First-principles data

We ran GGA-PBEsol on a (100)-oriented Al1 Ga2 In2 Sb5 surface (I4̄m2) (6.7 Å film) and found that its surface energy γ is 0.53 J/m2. We ran HSE on a (001)-oriented surface of vanadium(III) oxyfluoride (VOF) (P4₁2₁2) (9.1 Å film) and found that its surface energy γ is 1.44 J/m2. When a (100)-oriented Nb1 O8 Ti2 V1 surface (Imm2) (9.8 Å film) is calculated with r²SCAN, the surface energy γ is 1.00 J/m2. We ran N12 on the (10-10) surface of YRh2Sn (P63/mmc) (11.5 Å film) (remark: doubtful: it includes the strain energy of another functional's geometry) and found that its surface energy γ is 1.78 J/m2.